Calculated properties

With r2SCAN+rVV10, we obtain for Li2Al2SeTe3 (space group P3m1) a DOS near EF (about ±0.2 eV) of 0.877 states/eV per atom.
With rev-vdW-DF2, we obtain for Ag₆Ga (space group #12) a DOS near EF (about ±0.2 eV) of 0.283 states/eV per atom.
Calculations on Co₂Ge₂Ni (space group #160) (+0.8% [112̄0] uniaxial strain) with r2SCAN yield a DOS near EF (about ±0.2 eV) of 0.494 states/eV per atom, a strain energy of 0.391 meV/atom and a σ_uniaxial (tensile > 0) of 1.266 GPa.
Calculations on Al₄Co (space group #166) with WC yield a DOS near EF (about ±0.2 eV) of 0.485 states/eV per atom, a spin polarisation of the electronic states near the Fermi level of -15.76 % and a maximum local spin moment of 0.620 μ_B.
With TM, we obtain for Ga₂Hf (space group #63) a DOS near EF (about ±0.2 eV) of 0.508 states/eV per atom.
Calculations on Al₃NiRu₂ (space group #164) (ε_biax = +3% in the (0001) plane) with vdW-DF3-opt2 yield a DOS near EF (about ±0.2 eV) of 0.249 states/eV per atom, a strain energy of 27.63 meV/atom and an average in-plane normal stress (+ tensile, − compressive) of 10.94 GPa.
With PBEsol, we obtain for Cu3BS4 (space group I-42m) a DOS near EF (about ±0.2 eV) of 0.586 states/eV per atom, a GH of 37.73 GPa, a polycrystalline Young's modulus (Hill) of 101.5 GPa, a c11 of 138.3 GPa, a c12 of 98.25 GPa and a c13 of 89.69 GPa.
Calculations on In₄Sn (space group #12) (ε_biax = +0.75% in the (001) plane) with HSE06 yield a DOS near EF (about ±0.2 eV) of 0.421 states/eV per atom, a strain energy of 0.851 meV/atom and an average in-plane normal stress (+ tensile, − compressive) of 0.654 GPa.